Compound & System & Method & Remark & Adsorption energy E_ads (negative = bound) [eV] & Coverage-induced change in adsorption energy from the clean surface (positive if weaker) [eV] \\
\hline
(CH₃)₂NNH₂ on CO-precovered Ir(111) (7.8 CO/nm²) & 1.03 nm² surface supercell & rev-vdW-DF2 & this method missed its lab check on clean surfaces; the layer rearranges into a higher form than its reference, and a lower one may exist & -1.21 & 0.63 \\